Simulation summary

When HfMoB2 (Amm2) is calculated with PBEsol, the resistivity at 300 K of a square wire 8 nm wide is 33.6 μΩ cm.